Calculated properties

Formula, Space group, System, Theory, Surface energy [J/m2], experimental value
Mg₂ZnO₃(10-10), P-3m1, terminated by O (out of MgO) over Mg (out of MgO) and ZnO, r2SCAN, 2.12, -
Rb₂Co₃S₄(110), Ibam, terminated by Rb over 2 S, r2SCAN, 0.48, -
MgZrNi2Bi2, I-42d, "(101) surface, ending in half a plane of Ni over MgBi", r2SCAN, 1.26, -
lithium indium tungstate (LiInW₂O₈), C2/c, "(010) surface, terminated by 4 O over In", r2SCAN, 0.58, -
Zr4ON, I41md, "(110) surface, ending in 2 Zr over ON", r2SCAN, 2.47, -
Ir₃Ge₇(110), Im-3m, terminated by a half layer of Ge over IrGe, r2SCAN, 1.16, -
Cu₂ZnSiTe₂Se₂(010), Fmm2, terminated by a half layer of Cu₂Te₂ over ZnSiSe₂, r2SCAN, 0.54, -
CdSiN₂(110), Pna2₁, terminated by CdN over Cd, r2SCAN, 2.09, -
La4Pt2Bi, Cmcm, "(010) surface, ending in half a plane of La over La", r2SCAN, 0.98, -
La₂O₂(O₂), C2/m, "(001) surface, terminated by O over La", r2SCAN, 0.83, -
AgAuF5, P-1, "(01-1) surface, ending in F over F and AgAuF", r2SCAN, 0.22, -
U₂Mo₃Si₄(010), P2₁/c, terminated by UMo over Si, r2SCAN, 2.06, -
ZrOs2, P63/mmc, "(0001) surface, ending in half a plane of Os over Zr", r2SCAN, 2.96, -
Sr₃W₂O₉(110), C2/c, "terminated by a half layer of O over O, W, SrO, a half layer of O and SrO", r2SCAN, 0.88, -
hafnium germanate (HfGeO₄), I4₁/a, "(101) surface, terminated by HfO over O", r2SCAN, 1.78, -
CoNi₃(10-11), R-3m, terminated by a half layer of Ni over Ni and Co, r2SCAN, 2.47, -
KCrP₂S₇(001), C2, terminated by a half layer of K over S, r2SCAN, 0.12, -
RbNaO(101), P4/nmm, terminated by Rb over Na, r2SCAN, 0.39, -
rhenium(VI) oxytetrafluoride (ReOF₄), C2/c, "(100) surface, terminated by 2 F over OF", r2SCAN+rVV10, 0.13, -
ziesite (copper(II) pyrovanadate), -, "(11-1) surface, terminated by CuO₃ over CuO", r2SCAN, 0.56, -
AlV2O4, I41/amd, "(101) surface, ending in half a plane of V over Al", r2SCAN, 2.22, -
HoZn₂(011), Imma, terminated by HoZn over Zn, r2SCAN, 1.13, -
Y₂AgCuO₄(0001), P-6m2, terminated by a half layer of Ag over O, r2SCAN, 1.15, -
Sn2H3CPO3Cl2, P-1, "(001) surface, ending in Cl over Sn", r2SCAN+rVV10, 0.27, -
GdSnO(101), P4/nmm, terminated by Sn over O, r2SCAN, 0.81, -
KNdGeS₄(001), P2₁, terminated by K over S, r2SCAN+rVV10, 0.25, -
orthorhombic perovskite lanthanum chromium oxide(121), -, terminated by 4 O over O, r2SCAN+U, 1.50, -
Ti₅O₉(001), P-1, terminated by O over Ti₂O and O, r2SCAN, 1.33, -
PdAl2, Fm-3m, "(111) surface, ending in Al over Pd", r2SCAN, 1.25, -
Ba₂In₅P₅(102), Pnma, terminated by 2 In over 2 P, r2SCAN+rVV10, 0.67, -
zinc(II) selenide (ZnSe), R3m, "(11-20) surface, terminated by ZnSe over ZnSe", r2SCAN, 0.41, "ZnSe (F-43m): surface energy = 0.6 J/m² ((110) face, fracture energy, fracture experiments)"
Ag₂SnTeS₂(110), Cmc2₁, terminated by AgSnTeS over Ag, r2SCAN+rVV10, 0.43, -